First-principles data

- c-Si (Fd-3m) containing 1.5×10²¹ Ti atoms per cm³ on lattice sites (3.12 at.%), periodically repeated neutral impurity with -43m point symmetry, at the pure host's r2SCAN lattice constants: r2SCAN (remark: not checked against measurements) mean radius R<sub>1</sub> of the first coordination shell of Ti 2.499 Å, off-site displacement of the titanium atom 0.00 Å, average nearest-neighbor distance of the replaced atom in the undoped crystal 2.357 Å